First-principles data

| Crystal | Case | Functional | Remark | Trap energy ET − EV for the 0/-1 transition, with respect to the a-SiO2 valence band [eV] | Energy from the 0/-1 transition level up to the amorphous SiO2 CBM [eV] |
|---|---|---|---|---|---|
| V_Si near the interface of SiO2 on the polar faces of 4H-SiC, model 4 | interface 2: SiO2 on C-face 4H-SiC(000-1), depth in SiC: 6.4 Å, nearest neighbors of site: 4 C | DFT-HSE06 | one site in one model; the defect moves or rebonds away from this site; a broken-symmetry spin state; this method missed its lab check | 4.69 | 2.79 |